r2SCAN+rVV10 run on La4IrPS2 in P2/m finished: ε2 at 3 eV excluding the intraband (Drude) term = 10, ε2 at 5 eV excluding the intraband (Drude) term = 7.9
r2SCAN run on Ti4Ni3Pd in R-3m finished: ε2 at 0.5 eV excluding the intraband (Drude) term = 111, ε2 at 0.75 eV excluding the intraband (Drude) term = 54, ε2 at 1 eV excluding the intraband (Drude) term = 31, ε2 at 1.25 eV excluding the intraband (Drude) term = 23, ε2 at 1.5 eV excluding the intraband (Drude) term = 16, ε2 at 2 eV excluding the intraband (Drude) term = 11
r2SCAN run on LaSc3Co in Pm-3m finished: ε2 at 0.5 eV excluding the intraband (Drude) term = 63, ε2 at 0.75 eV excluding the intraband (Drude) term = 41, ε2 at 1 eV excluding the intraband (Drude) term = 26, ε2 at 1.25 eV excluding the intraband (Drude) term = 15, ε2 at 1.5 eV excluding the intraband (Drude) term = 17, ε2 at 2 eV excluding the intraband (Drude) term = 22
r2SCAN run on Ni2SnSb in P-6m2 finished: ε2 at 3 eV excluding the intraband (Drude) term = 16, ε2 at 5 eV excluding the intraband (Drude) term = 8.2
r2SCAN run on Sr2Pt4Zn3Sn in P-4m2 finished: ε2 at 0.5 eV excluding the intraband (Drude) term = 63, ε2 at 0.75 eV excluding the intraband (Drude) term = 58, ε2 at 1 eV excluding the intraband (Drude) term = 34, ε2 at 1.25 eV excluding the intraband (Drude) term = 31, ε2 at 1.5 eV excluding the intraband (Drude) term = 29, ε2 at 2 eV excluding the intraband (Drude) term = 15
r2SCAN run on Mg2Ni3Si2 in Pmma finished: ε2 at 3 eV excluding the intraband (Drude) term = 9.1, ε2 at 5 eV excluding the intraband (Drude) term = 6.7
r2SCAN run on Mn2Rh in Cmcm finished: ε2 at 0.5 eV excluding the intraband (Drude) term = 26, ε2 at 0.75 eV excluding the intraband (Drude) term = 29, ε2 at 1 eV excluding the intraband (Drude) term = 30, ε2 at 1.25 eV excluding the intraband (Drude) term = 30, ε2 at 1.5 eV excluding the intraband (Drude) term = 37, ε2 at 2 eV excluding the intraband (Drude) term = 36
r2SCAN run on Y2ScIn in P4/mmm finished: ε2 at 0.5 eV excluding the intraband (Drude) term = 49, ε2 at 0.75 eV excluding the intraband (Drude) term = 37, ε2 at 1 eV excluding the intraband (Drude) term = 31, ε2 at 1.25 eV excluding the intraband (Drude) term = 35, ε2 at 1.5 eV excluding the intraband (Drude) term = 28, ε2 at 2 eV excluding the intraband (Drude) term = 15
r2SCAN run on Sc5GeS4 in I4/m finished: ε2 at 3 eV excluding the intraband (Drude) term = 7.0, ε2 at 5 eV excluding the intraband (Drude) term = 5.2
r2SCAN run on V5MnRu4 in P4/mmm finished: ε2 at 3 eV excluding the intraband (Drude) term = 31, ε2 at 5 eV excluding the intraband (Drude) term = 12
r2SCAN run on Sc2Zn17 in R-3m finished: ε2 at 3 eV excluding the intraband (Drude) term = 26, ε2 at 5 eV excluding the intraband (Drude) term = 5.0
r2SCAN run on In4GaSn2 in R-3m finished: ε2 at 0.5 eV excluding the intraband (Drude) term = 160, ε2 at 0.75 eV excluding the intraband (Drude) term = 90, ε2 at 1 eV excluding the intraband (Drude) term = 60, ε2 at 1.25 eV excluding the intraband (Drude) term = 42, ε2 at 1.5 eV excluding the intraband (Drude) term = 33, ε2 at 2 eV excluding the intraband (Drude) term = 19